IrF6_ads + AlH2_ads → IrF5_ads + AlH2F_ads over Ir(111) by RPBE//rev-vdW-DF2 (remark: this method puts whole depositions too far uphill; a bond is so stretched that an adsorbate may be little more than its pieces) => ΔEr (each adsorbed species calculated separately) -2.76 eV
CCCCC* → CCC* + C2* on Si-terminated tetragonal WSi2(112) by r2SCAN+rVV10//rev-vdW-DF2 (remark: not checked against measurements; the surface itself rearranges) => ΔEr (each adsorbed species calculated separately) 0.73 eV
loss of O from cyclo[CH(O)CHCHCHCHCH](a) to yield C6H6(a) + O(a) on Ru(10-15) by rev-vdW-DF2 (remark: not checked against measurements) => ΔEr (each adsorbed species calculated separately) -1.36 eV
Si(110), with one H on each top Si atom, reaction Si-H* + B2H6 → Si-B2H5* + H2, 1.25 nm² cell by rev-vdW-DF2//r2SCAN+rVV10 (remark: not checked against measurements) => ΔEr for non-interacting reactants going to non-interacting products 0.07 eV
Mo(CO)4* dissociation to Mo(CO)3* + CO* on Mo5Si3(110)-Si by rev-vdW-DF2 (remark: this method puts whole depositions too far uphill) => ΔEr (each adsorbed species calculated separately) -0.29 eV
CH2NC(a) → CHNC(a) + H(a) on the Rh(111) facet by rev-vdW-DF2 (remark: not checked against measurements) => ΔEr (each adsorbed species calculated separately) 0.16 eV
reaction Mo((CH3)3CN)2Cl2* + Al(CH3)2* → Mo((CH3)3CN)2Cl* + Al(CH3)2Cl* on Mo(110) by RPBE//rev-vdW-DF2 (remark: this method puts whole depositions too far uphill) => ΔEr (each adsorbed species calculated separately) 0.40 eV
elementary step CH2OH* → CH2* + OH* on IrAl(110) with mixed Al/Ir termination by optB88-vdW//rev-vdW-DF2 (remark: not checked against measurements) => ΔEr (each adsorbed species calculated separately) -0.28 eV
non-crystalline SiC hydrogenated to 42 at.% H (cell formula Si40C44H60), reaction Si-CH3 + NH3 → Si-NH2 + CH4 of one molecule with one Si-CH3 bond, at one 1.86 Å bond picked for a low product, with the attacked Si bonded to 4 C, and the leaving C to 3 H and 1 Si at angles of 107°, 113° and 114° to the bond by PBE0-D3(BJ) on r2SCAN+rVV10 geometries (remark: the same calculation in r2SCAN+rVV10 missed its lab check on reaction energies; the glass is a bond-switching model) => reaction energy (relative to the gas-phase molecule and pristine glass, by-product in the gas phase, negative if exothermic) -0.75 eV
amorphous SiO2 with 4.1 Si-CH3 per nm², etch step (*O)3Si(CH3) + HF(g) → (*O)3SiF + CH4(g) (HF replacing CH3), at a site where one Si atom starts bonded to O at 1.62, O at 1.64, O at 1.67, C at 1.85 Å, 1.45 nm² cell by ωB97M-V//r2SCAN+rVV10 (remark: not checked against measurements; may include the release of crowding strain; one patch of a glass that a learned potential made; one site of one small amorphous model) => energy change of reaction, separated reactants to products after desorption -1.64 eV, reaction energy to the adsorbed products, referenced to the separated reactants, excluding desorption -1.84 eV, desorption energy of the gaseous reaction product 0.21 eV
decomposition of CH3CH2CH2* into CH3CHCH2* and H* over Ni/Si-terminated NiSi(010) (lattice constants ordered b < a < c) by RPBE//rev-vdW-DF2 (remark: not checked against measurements) => ΔEr (each adsorbed species calculated separately) -0.28 eV
SiBr3(ads) → SiBr2(ads) + Br(ads) on Si-terminated C54-phase TiSi2(111) by rev-vdW-DF2 (remark: not checked against measurements) => ΔEr (each adsorbed species calculated separately) -0.06 eV
fluorinated α-Al2O3(0001) with 15.3×10¹⁴ F/cm², ligand transfer F* + Ga(CH3)3 → CH3* + GaF(CH3)2, which hands CH3 to a top Al atom (originally bonded to 3 O and 3 F), 1.37 nm² surface cell by rev-vdW-DF2//r2SCAN+rVV10 (remark: not checked against measurements; other bonds change too) => energy change of reaction, separated reactants to products after desorption 1.50 eV, reaction energy to the adsorbed products, referenced to the separated reactants, excluding desorption 0.74 eV, desorption energy of the gaseous reaction product 0.76 eV
Co(0001), with a full layer of H in fcc hollows, reaction HfCl4 → HfCl3* + Cl*, 0.84 nm² cell by r2SCAN+rVV10 (remark: not checked against measurements) => energy change of reaction from isolated reactants to adsorbed products 0.10 eV
the reaction AlHI* → AlI* + H* on Al/Rh-terminated RhAl(110) by r2SCAN+rVV10//rev-vdW-DF2 (remark: this method puts whole depositions too far uphill; a bond is so stretched that an adsorbate may be little more than its pieces) => ΔEr (each adsorbed species calculated separately) -0.12 eV
H atom transfer from adsorbed Ru(OH) to the Al-terminated RuAl(100) surface, leaving RuO* by RPBE//rev-vdW-DF2 (remark: this method puts whole depositions too far uphill) => ΔEr (each adsorbed species calculated separately) 0.29 eV
organosilicate glass (SiCOH) with CH2 as a quarter of its bridges (modelled as Si32C16O48H32), reaction Si-C + H2O → Si-OH + H-C of one molecule with one Si-C bond, at one 1.86 Å bond picked for a low transition state, with the attacked Si bonded to 3 O and 1 C, and the leaving C to 2 H and 2 Si at angles of 110°, 110° and 112° to the bond by rev-vdW-DF2 on r2SCAN+rVV10 geometries (remark: the same calculation in r2SCAN+rVV10 missed its lab check on reaction energies; the glass is a bond-switching model) => energy of reaction from the separated gas molecule and glass, negative when energetically favored -0.77 eV
the reaction CH2OH* → CHOH* + H* on Si/Ti-terminated Ti5Si3(0001) by optB88-vdW//rev-vdW-DF2 (remark: not checked against measurements; the program warned about an electronic state) => ΔEr (each adsorbed species calculated separately) -0.69 eV
the reaction AlBrCl* → AlBr* + Cl* on Al-terminated Al3Ti(110) by optB88-vdW//rev-vdW-DF2 (remark: this method puts whole depositions too far uphill) => ΔEr (each adsorbed species calculated separately) 0.36 eV
AlN in non-crystalline form, reaction Al-N + H2O → Al-OH + H-N of one molecule with one Al-N bond, one scissile bond of 1.86 Å picked for a low-energy TS, attacked Al centre bearing 4 N, departing N bearing 4 Al at 86°, 107° and 162° to the scissile bond by PBE0-D3(BJ) on r2SCAN+rVV10 geometries (remark: the same calculation in r2SCAN+rVV10 missed its lab check on reaction energies; a learned potential made the glass; other bonds change too; the search is unsure in glasses with a metal; the molecule falls apart with no barrier; the attacked bond doesn't fully break) => energy of reaction from the separated gas molecule and glass, negative when energetically favored -1.61 eV
the reaction AlH(N(CH3)3)* → Al(N(CH3)3)* + H* on Al/Co-terminated CoAl(110) by RPBE//rev-vdW-DF2 (remark: this method puts whole depositions too far uphill) => ΔEr (each adsorbed species calculated separately) -0.27 eV
Zn2SiO4 in non-crystalline form, reaction Si-O + H2O → Si-OH + H-O of one molecule with one Si-O bond, one scissile bond (1.62 Å, chosen for a low TS), attacked Si center bound to 4 O, leaving-group O to 1 Si and 2 Zn at 95° and 142° to the scissile bond by r2SCAN on r2SCAN+rVV10 geometries (remark: the same calculation in r2SCAN+rVV10 missed its lab check on reaction energies; a learned potential made the glass; other bonds change too; the search is unsure in glasses with a metal; the attacked bond doesn't fully break; includes a lasting rearrangement of the glass) => energy of reaction from the separated gas molecule and glass, negative when energetically favored -0.24 eV
a-Si3N4 slab terminated by NH2 (4.3 nm⁻²) and NH (4.3 nm⁻²), reaction [CH3O3S]* + Hf(NMe2)4 → NMe2* + [CH3O3S]Hf(NMe2)3 (Hf(NMe2)4 = tetrakis(dimethylamido)hafnium) at a full inhibitor layer of methanesulfonic acid (bound by MeSO3H + NH2* → CH3SO3* + NH3; 3.4 per nm²), less one molecule per cell,, 1.16 nm² supercell by HSE06-D3(BJ)//r2SCAN+rVV10 (remark: not checked against measurements; its edge-sharing tetrahedra may be unusually reactive; one patch of a glass that a learned potential made; the slab has a lower form) => energy change of reaction from isolated reactants to adsorbed products -1.52 eV
bare Ge(001)-2×1 surface, reaction SnCl4(g) → SnCl3* + Cl* (dissociative adsorption; the two halves go to neighbouring atoms of two dimers in one row) at whichever two nearby dimer atoms give the lowest path (bare Ge and bare Ge), 2.56 nm² surface cell by HSE06-D3(BJ)//r2SCAN+rVV10 (remark: not checked against measurements) => product energy referenced to the separated reactants -2.75 eV